{"formula": "TlCdRhCl6", "sg": "P312, trigonal", "case": "(10-10)-plane biaxial strain: +0.5%", "xc": "DFT-r2SCAN", "E(ε) − E(0) [meV/atom]": 0.131, "⟨σ_∥⟩ (tension positive) [GPa]": 0.147}
{"formula": "GaB4As3PSb", "sg": "P1, triclinic", "case": "-2.4% uniaxial strain parallel to [100]", "xc": "DFT-r2SCAN", "E(ε) − E(0) [meV/atom]": 5.600, "σ_uniaxial (tensile > 0) [GPa]": -4.731}
{"formula": "K2TeBr4I2", "sg": "I4/m, tetragonal", "case": "(001)-plane biaxial strain: +3%, cell clamped out of plane", "xc": "DFT-PBEsol", "E(ε) − E(0) [meV/atom]": 3.660, "⟨σ_∥⟩ (tension positive) [GPa]": 0.488}
{"formula": "AlBN2", "sg": "Pmc2_1, orthorhombic", "case": "(100)-plane biaxial strain: -3.6%, cell clamped out of plane", "xc": "DFT-PBEsol", "E(ε) − E(0) [meV/atom]": 50.72, "⟨σ_∥⟩ (tension positive) [GPa]": -29.85}
{"formula": "ZnAl2O4 spinel", "sg": "Fd-3m", "case": "-2.25% uniaxial strain along [110]", "xc": "DFT (LDA)", "E(ε) − E(0) [meV/atom]": 4.631, "σ_uniaxial (tensile > 0) [GPa]": -6.943}
{"formula": "CoSi", "sg": "Pnma, orthorhombic", "case": "(001)-plane biaxial strain: -1.2%", "xc": "GFN1-xTB (tight binding)", "remark": "doubtful: it relaxed to a cell whose proportions differ from the given one's by over 8%", "E(ε) − E(0) [meV/atom]": 1.926, "⟨σ_∥⟩ (tension positive) [GPa]": -2.398}
{"formula": "Pb3Ge5", "sg": "Amm2, orthorhombic", "case": "(010)-plane biaxial strain: +2.25%", "xc": "PET-OMat-S (machine-learned potential)", "remark": "doubtful: it relaxed to a cell whose proportions differ from the given one's by over 8%", "E(ε) − E(0) [meV/atom]": 3.541, "⟨σ_∥⟩ (tension positive) [GPa]": 0.838}
{"formula": "C40 CrSi2", "sg": "P6222", "case": "-3% biaxial strain in the (0001) plane", "xc": "DFT-PBEsol", "E(ε) − E(0) [meV/atom]": 32.83, "⟨σ_∥⟩ (tension positive) [GPa]": -16.05}
{"formula": "Y2O2Te", "sg": "I4/mmm, tetragonal", "case": "+1.6% uniaxial strain parallel to [100]", "xc": "DFT (LDA)", "E(ε) − E(0) [meV/atom]": 2.530, "σ_uniaxial (tensile > 0) [GPa]": 2.897}
{"formula": "ordered Ga0.75Al0.25As0.5Sb0.5", "sg": "Pmm2, orthorhombic", "case": "(100)-plane biaxial strain: +0.8%", "xc": "DFT (LDA)", "E(ε) − E(0) [meV/atom]": 1.254, "⟨σ_∥⟩ (tension positive) [GPa]": 1.010}
{"formula": "ordered Sc0.25Al0.75N", "sg": "P3m1, trigonal", "case": "(0001)-plane biaxial strain: +1%, cell clamped out of plane", "xc": "DFT (LDA)", "E(ε) − E(0) [meV/atom]": 3.008, "⟨σ_∥⟩ (tension positive) [GPa]": 4.409}
{"formula": "MgSbSe2I", "sg": "C2/m, monoclinic", "case": "ε = +1.6% along [100], all other strain components zero", "xc": "DFT-PBEsol", "E(ε) − E(0) [meV/atom]": 1.117, "σ_uniaxial (tensile > 0) [GPa]": 0.820}